## Cu2Co (P-3m1)
DFT (PBEsol) results
formation enthalpy: 0.22 eV atom⁻¹

## NaCaInF6 (P3)
DFT-LDA results
formation enthalpy: -3.31 eV atom⁻¹

## Sr2Mg2HfScAu4 (C222)
DFT (r2SCAN) results
formation enthalpy: -0.57 eV atom⁻¹

## Cu3As (P6_322)
DFT (r2SCAN) results
formation enthalpy: 0.18 eV atom⁻¹
measured: Cu3As (phase not stated): formation enthalpy = -2.8 kcal/mol (298 K)